DFT results

optB88-vdW//rev-vdW-DF2 gives CH2C(O)CHC(CH2)O adsorbed on the Rh(111) surface precovered with 4.0 × 10^14 N atoms/cm² (in-plane cell area 1.01 nm²) (remark: the same calculation in rev-vdW-DF2 missed its lab check on clean surfaces) a formation energy (against CH4(g), H2O(g) and H2(g)) of 4.64 eV and a change in adsorption energy from the clean surface (positive if weaker) of 0.25 eV.
DFT-HSE06 gives a freestanding 2H-phase MoS2 monolayer with one Mo atom replaced by Re under 2% in-plane biaxial tension (remark: depends on the cell's size; a hybrid suits the metal reservoir poorly; a lower bound, as the guest's own compounds aren't counted; not checked against measurements) a formation energy when neutral (Mo-rich, with Re from hcp Re) of 1.76 eV and a formation energy when neutral (S-rich, with Re from hcp Re) of -1.12 eV.